First-principles data

In experiments on CaTiO3 (Pnma), the band gap is 3.62 eV. CaTiO3 (Amm2) was studied in GW (G0W0 from PBE), where its calculated energy band gap equals 3.99 eV.

Within HSE06@PBE, SiCN2H5BrCl2 (Pmm2) (under 1.5 GPa) is found to have a calculated energy band gap of 1.56 eV.

TaNiAl2 (I4/mmm) (under 3 GPa) was studied in r²SCAN, where its calculated energy band gap equals 0.00 eV.

Within HSE, a 2D form of molybdenum(IV) telluride is found to have a calculated energy band gap of 1.57 eV.

Within WC, sinoite (disilicon dinitride oxide) (uniaxial strain ∥ [100]: +2%) is found to have a calculated energy band gap of 4.93 eV.

Na2YS2F (Cmmm) (lattice fixed to that of Na2YSe2F) was studied in HSE06@PBE, where its calculated energy band gap equals 2.66 eV.

Within LAK, Y2ScAlN4 (R3m) is found to have a calculated energy band gap of 0.84 eV.

Within LDA, WPI (P-6m2) (lattice fixed to that of WAsI) is found to have a calculated energy band gap of 0.00 eV.